Formula & Symmetry & Case & Theory & Calculated energy band gap [eV] \\
\hline
Sn2Ir2Cd & P-3m1 & ε_biax = +3% in the (0001) plane, all other strains zero & OFR2 & 0.00 \\